* bare Cu(111) versus methylated amorphous SiO₂ (SiOCH model) with 2.8 Si-CH₃ per nm² and 1.4 OH per nm², initial uptake of bis(ethylcyclopentadienyl)ruthenium after the inhibitor acetic acid (100 Pa; a layer with a one-molecule gap in each cell wherever it stays, which leaves SiOCH with none), precursor gas at 10 Pa: transition-state theory on optB88-vdW//r2SCAN+rVV10 (no better than guessing on published processes) (remark: r2SCAN+rVV10 missed its lab check on sticking probabilities; first steps on ideal surfaces, not a film's selectivity; one patch of a glass that a learned potential made; the limits are for a further step that takes 1 s or no time; the slab may have a lower form; this approach missed its lab check on selectivity; uptake on Cu(111) is rough; uptake on SiOCH may be too high) lower limit of log10 of the uptake rate on Cu(111) over that on SiOCH (150 °C) -1.4, upper limit of log10 of the uptake rate on Cu(111) over that on SiOCH (150 °C) 2.3